{"compound": "ScRu₂Ge₂", "space_group": "I4/mmm", "system": "gallium-for-germanium substitution, 10% Ga doping", "method": "DFT-r2SCAN", "cell length a [angstrom]": 4.202, "unit-cell parameter c [angstrom]": 9.546, "⟨d⟩ from the doped site to its 5 NNs [angstrom]": 2.435, "relative change in volume per atom [%]": 0.164}
{"compound": "ZrTa₂C", "space_group": "Cmmm", "system": "(100) surface, 7.2 Å thick layer", "method": "DFT-r2SCAN", "surface energy per unit area [J m-2]": 2.3}
{"compound": "Ba₃NF₃", "space_group": "P2₁/m", "method": "DFT-r2SCAN", "average volume per atom [Å³/atom]": 23}
{"compound": "Mg₂Zn₂SSeTe₂", "space_group": "P4̄", "method": "MACE-MPA-0+D3(BJ) (machine-learned potential)", "Hill shear modulus [GPa]": 18.44, "Young's modulus E in the Hill approximation [GPa]": 49.35, "elastic constant C11 [GPa]": 66.01, "elastic constant C12 [GPa]": 43.86, "elastic constant C13 [GPa]": 43.60, "elastic constant C33 [GPa]": 62.96}
{"compound": "Hf₂S₂SeTe", "space_group": "P1", "system": "neutral selenium vacancy (site 2 of 2), supercell of 24 atoms", "method": "HSE06+D3(BJ)", "D(E) averaged from about 0.4 eV below to about 0.4 eV above E_F [states/eV per atom]": 0.262}
{"compound": "AgBiSTe", "space_group": "P4/nmm", "system": "(100) surface, 9.4 Å film", "method": "DFT-HSE06", "calculated energy band gap [eV]": 1.1}
{"compound": "SrAgBi", "space_group": "F4̄3m", "system": "(110) surface, 5.0 Å thick layer", "method": "DFT-PBEsol", "electron affinity [eV]": 2.7}
{"compound": "ZrIn₇S₈", "space_group": "Cm", "system": "pair in the close arrangement", "method": "DFT-HSE06", "remark": "doubtful: it includes the strain energy of another functional's geometry", "energy change ΔE on forming the pair from isolated defects [eV]": -0.478}